{"formula": "Sr2RhAg2", "sg": "C2/m, no. 12", "xc": "DFT-r2SCAN", "energy of formation [eV per atom]": -0.20}
{"formula": "NiRuIrPt", "sg": "P4mm, no. 99", "xc": "DFT-r2SCAN", "energy of formation [eV per atom]": -0.04}
{"formula": "Mg16IrAl12", "sg": "Cm", "xc": "DFT-r2SCAN", "energy of formation [eV per atom]": -0.08}
{"formula": "Y2NiSb", "sg": "Amm2, no. 38", "xc": "DFT-r2SCAN", "energy of formation [eV per atom]": -0.80}
{"formula": "Sc2FeRu2Rh3B2", "sg": "Pbam, no. 55", "xc": "DFT-r2SCAN", "energy of formation [eV per atom]": -0.70}
{"formula": "Ag3(SO4)Cl", "sg": "P-43m, no. 215", "xc": "DFT-r2SCAN", "energy of formation [eV per atom]": -0.88}
{"formula": "C5H4NBr3", "sg": "C2/m, no. 12", "xc": "r2SCAN+rVV10", "energy of formation [eV per atom]": -0.04}
{"formula": "La3ZnAlSe7", "sg": "P6_3, no. 173", "xc": "r2SCAN+rVV10", "energy of formation [eV per atom]": -1.83}
{"formula": "TaCrP", "sg": "P4/nmm, no. 129", "xc": "DFT-r2SCAN", "energy of formation [eV per atom]": -0.62}
{"formula": "TlV2O4(IO3)3", "sg": "Ima2, no. 46", "xc": "DFT-r2SCAN", "energy of formation [eV per atom]": -1.15}
{"formula": "C4H4CdCl2N6", "sg": "C2/c, no. 15", "xc": "r2SCAN+rVV10", "energy of formation [eV per atom]": -0.09}
{"formula": "Ba2Cu2SbO6", "sg": "C2/m, no. 12", "xc": "DFT-r2SCAN", "energy of formation [eV per atom]": -1.84}